* O vacancy near the amorphous SiO2/amorphous InGaZnO4 interface (model 2), 2.1 Å into the amorphous InGaZnO4 from interface 2, total charge 0, reaction: the O vacancy + H2 → 2 H on its cations: r²SCAN+rVV10 (remark: one path at one site in one model; the H2 is bound to the site; a lower spin state wasn't relaxed; not checked against measurements) energy of the transition state relative to the final state 1.07 eV
* amorphous Si3N4 with 4.3 NH2 and 4.3 NH per nm², etch step (*N)2(*NH)Si(NH2) + HF(g) → (*N)2SiF(NH2)···*NH2 (HF adding across the Si-N back bond (to *NH)), at the Si that starts bonded to N at 1.71, N at 1.71, N at 1.81 and N at 1.85 Å, 1.16 nm² cell: rev-vdW-DF2//r²SCAN+rVV10 (remark: r2SCAN+rVV10 missed its lab check on barriers; a lower path may exist; its edge-sharing tetrahedra may be unusually reactive; one patch of a glass that a learned potential made; one site of one small amorphous model; other bonds change too; the surface is metastable, as it has a lower form) backward activation energy Ea,b 3.31 eV
* an O vacancy near the interface of amorphous Al2O3 on β-Ga2O3(-201), 1.1 Å into the β-Ga2O3 from interface 1, total charge +2, reaction: H in the O vacancy + H on a nearby anion → the vacancy + H2: r²SCAN (remark: one path at one site in one model; not checked against measurements) energy of the transition state relative to the final state 0.22 eV
* C DB with three Si nearest neighbours near the interface of SiO2/4H-SiC, polar faces, 0.8 Å into the 4H-SiC from interface 2, the C face, (000-1), of 4H-SiC against SiO2, total charge 0, reaction: C• + H2 → C-H + H: r²SCAN+rVV10 (remark: one path at one site in one model; the products have a lower arrangement; the same calculation in HSE06 missed its lab check) energy of the transition state relative to the final state 0.11 eV, energy change of the reaction (products minus reactants) 0.04 eV
* clean Si(001)-2×1 with rebonded SB steps, reaction SiH3CH3(g) → SiH2CH3* + H* (dissociative adsorption) at two neighbouring rebonded atoms at a step's foot (bare Si and bare Si), 4.73 nm² cell: RPBE//r²SCAN+rVV10 (remark: r2SCAN+rVV10 missed its lab check on barriers; a structure isn't fully relaxed; its electronic state is in doubt; the steps were kept buckled, though a level form with spins is lower in some methods) ΔE‡_rev 1.92 eV
* OH-terminated α-cristobalite SiO2(101) (4.9 single silanols/nm²), etch step F2(g) → F (near the surface, with no covalent bond to it) + F (on the site's own Si), with none of the surface's bonds parted, where F isn't free, but shares its unpaired electron with O, 2.1 Å away (the first reaction of F2 near the Si-O back bond of (*O)3SiF), surface unit cell of 1.63 nm²: RPBE//r²SCAN+rVV10 (remark: r2SCAN+rVV10 missed its lab check on barriers; a lower path may exist; a spin crossing wasn't calculated; another bond may react more easily; its electronic state is in doubt) activation barrier in the reverse direction 0.38 eV
* regular O atom near the amorphous Al2O3/bixbyite In2O3(001) heterojunction, 1.9 Å into the amorphous Al2O3 from interface 1, total charge +1, reaction: O-H → H on another O, sought towards the channel's middle: HISS (remark: one path at one site in one model; the products have a lower arrangement; not checked against measurements) energy of the transition state relative to the final state 0.54 eV
* (2×1)-reconstructed Ge(100) surface with each dimer atom capped by a single Br, etch step (*Ge)2GeBr2 + HF(g) → (*Ge)GeBr2F + *GeH (HF breaking the Ge-Ge back bond; once the site has reacted with 1 Br2), 1.28 nm² supercell: r²SCAN+rVV10 (remark: this method missed its lab check on barriers; a barrierless path may exist; a higher saddle may lie on the way; a ligand bridges two atoms, which the equation doesn't show; includes the strain of a crowded layer; other bonds change too; the saddle covers only a later part of the step; the saddle covers only part of the step) backward activation energy Ea,b 0.44 eV
* •N=Si2 center near the Si3N4 interface with polar Al0.25Ga0.75N surfaces, 1.8 Å into the amorphous Si3N4 from interface 2, the N face, (000-1), of Al0.25Ga0.75N against Si3N4, total charge 0, reaction: among the atoms of N• + H2, a step that breaks N-H and N-H and forms N-Si, N-H and Si-H: HISS (remark: one path at one site in one model; a more direct path may be much lower; the dangling bond's spin starts on another atom; more than one step, with one saddle converged; the products have a lower arrangement; not checked against measurements) energy of the transition state relative to the final state 0.27 eV
* an O vacancy near the interface of amorphous Al2O3 on amorphous InGaZn4O7, 2.6 Å into the amorphous InGaZn4O7 from interface 2, total charge +1, reaction: H in the O vacancy → the vacancy + H on a nearby anion: HISS (remark: one path at one site in one model; the products have a lower arrangement; not checked against measurements) energy of the transition state relative to the final state 0.40 eV, energy change of the reaction (products minus reactants) 1.21 eV
* bare (-111) surface of monoclinic ZrO2, etch step PF3(g) → F (on 1 Zr) + PF2 (on 1 O and 2 Zr) (PF3 breaking its P-F bond), 1.33 nm² supercell: RPBE//r²SCAN+rVV10 (remark: not checked against measurements; the path starts from an adduct; the saddle covers only a later part of the step; the saddle covers only part of the step) backward activation energy Ea,b 0.18 eV
* a Si dangling bond (backed by two Ge and one O) near the interface of HfO2/SiO2 on Si0.75Ge0.25(001) strained to Si, 0.4 Å into the Si0.75Ge0.25 from interface 4, the lower (001) face of Si0.75Ge0.25 against SiO2, total charge 0, reaction: among the atoms of Si-H + HCl, a step that breaks Si-H, O-H and Hf-Cl and forms Si-Cl and H-H: r²SCAN+rVV10 (remark: one path at one site in one model; a more direct path may be much lower; the products have a lower arrangement; not checked against measurements) energy of the transition state relative to the final state 0.92 eV
* Si2=N• dangling bond near the Si3N4/Si(001) interface, 3.1 Å into the amorphous Si3N4 from interface 1, total charge 0, reaction: N• + H2 → N-H + H: r²SCAN (remark: one path at one site in one model; the products have a lower arrangement; not checked against measurements) energy of the transition state relative to the final state 0.52 eV
* Si4O5N2 on Si(001), Si dangling bond (backed by three Si, a model of the Pb1 centre) near the interface, 1.0 Å into the Si from interface 2, total charge +1, reaction: Si-H + H in a bond of the channel → bare Si + H2: HISS (remark: one path at one site in one model; the H2 is bound to the site; the same calculation in HSE06 missed its lab check) energy of the transition state relative to the final state 0.58 eV
* Al2O3/GaN(0001) interface with a nearby oxygen vacancy, 1.1 Å into the amorphous Al2O3 from interface 2, the N face, (000-1), of GaN against Al2O3, total charge 0, reaction: among the atoms of the O vacancy + H2, a step that breaks O-Al, Al-O, Al-Al, Al-H and O-H and forms Al-O, Al-H, Al-H, Al-O, Al-H, Al-O and Al-H: r²SCAN (remark: one path at one site in one model; a more direct path may be much lower; not checked against measurements) energy of the transition state relative to the final state 2.37 eV
* O₂Si-back-bonded Si dangling bond near the SiO2/Si(110) interface, 1.4 Å into the amorphous SiO2 from interface 1, total charge -1, reaction: Si-H + H in a bond of the channel → bare Si + H2: r²SCAN (remark: one path at one site in one model; the bonds that change differ from those named; the products have a lower arrangement; the same calculation in HSE06 missed its lab check) energy of the transition state relative to the final state 0.52 eV, energy change of the reaction (products minus reactants) 1.17 eV
* unsaturated As bond with As, Ga and In back-bonds, one each, near the interface of Al2O3 on As-terminated In0.5Ga0.5As(001), 1.3 Å into the In0.5Ga0.5As from interface 1, the upper As-terminated (001) face of In0.5Ga0.5As against Al2O3, total charge +1, reaction: As-H + H in a bond of the channel → bare As + H2: HISS (remark: one path at one site in one model; the bonds that change differ from those named; a lower spin state wasn't relaxed; not checked against measurements) energy of the transition state relative to the final state 0.88 eV
* clean (0001) facet of α-phase Al2O3, reaction MoF6 → MoF5* + F* (dissociative adsorption), surface cell area 1.37 nm²: HSE06-D3(BJ)//r²SCAN+rVV10 (remark: r2SCAN+rVV10 missed its lab check on barriers; a barrierless path may exist; a lower path may exist; other bonds change too; the path was followed in a higher electronic state; the saddle covers only part of the step; the saddle may be that of another motion) ΔE‡_rev 3.73 eV
* vacant O site near the interface of SiO2 on both polar faces of GaN, 0.7 Å into the amorphous SiO2 from interface 1, the Ga face, (0001), of GaN against SiO2, total charge +2, reaction: H in the O vacancy + H on a nearby anion → the vacancy + H2: HSE (remark: one path at one site in one model; not checked against measurements) energy of the transition state relative to the final state 0.96 eV
* an O vacancy near the interface of HfO2/SiO2 on Si(001), 0.3 Å into the Si from interface 1, the upper (001) face of Si against SiO2, total charge +1, reaction: Si-H-Si → Si-Si + H on a nearby anion: HISS (remark: one path at one site in one model; the products have a lower arrangement; not checked against measurements) energy of the transition state relative to the final state 1.57 eV, energy change of the reaction (products minus reactants) 0.82 eV
* dangling bond of O3≡Ge• type near the Ge(001)/GeO2 interface, 3.7 Å into the amorphous GeO2 from interface 2, total charge 0, reaction: Ge-H + H′2 → Ge-H′ + HH′: RPBE (remark: one path at one site in one model; the products have a lower arrangement; not checked against measurements) energy of the transition state relative to the final state 2.78 eV, energy change of the reaction (products minus reactants) 0.54 eV
* oxygen vacancy (V_O) close to the interface between amorphous Al2O3 and amorphous In3GaZn2O8, 6.7 Å into the amorphous In3GaZn2O8 from interface 2, total charge +2, reaction: H in the O vacancy + H on a nearby anion → the vacancy + H2: HISS (remark: one path at one site in one model; an end point may not be fully relaxed; the end differs between HSE06 and r2SCAN; not checked against measurements) energy of the transition state relative to the final state 0.62 eV, energy change of the reaction (products minus reactants) -0.34 eV
* fluorinated wurtzite ZnO (10-10) surface with an F coverage of 11.9 nm⁻², ligand transfer F* + Al(C2H5)3 → C2H5* + AlF(C2H5)2, which hands C2H5 to a top Zn atom (originally bonded to 4 F and 1 O), surface unit cell of 1.34 nm²: HSE06-D3(BJ)//r²SCAN+rVV10 (remark: r2SCAN+rVV10 missed its lab check on barriers; a higher saddle may lie on the way; a lower path may exist; its electronic state is in doubt; the surface is metastable, as it has a lower form) reverse activation energy from the adsorbed products 1.04 eV, overall energy barrier, desorption included (largest energy rise from any state to any later state) 1.71 eV
* fluorinated (-111)-oriented slab of monoclinic HfO2 with 18.3 × 10¹⁴ fluorine atoms per cm², etch step *HfF5 + *O + HF(g) + H2O(g) → *HfF5-F + *O-H + H2O(g) (HF splitting its H-F bond over HfF5 and O, with H2O as the proton's relay), surface unit cell of 1.31 nm²: RPBE//r²SCAN+rVV10 (remark: not checked against measurements; a barrierless path may exist; a higher saddle may lie on the way; other bonds change too; the product isn't quite the equation's; the saddle covers only a later part of the step; the saddle covers only part of the step; the saddle may be that of another motion; the surface is metastable, as it has a lower form) reverse activation energy from the adsorbed products -0.16 eV